MACE-MPA-0+D3(BJ) (machine-learned potential) run on CdZn5S4Se2 (Pm, monoclinic), neutral antisite sulfur on the selenium sublattice (site 1 of 2), 24-atom host supercell, chemical potentials taken from the elemental phases finished: defect formation enthalpy ΔH_f = -0.26 eV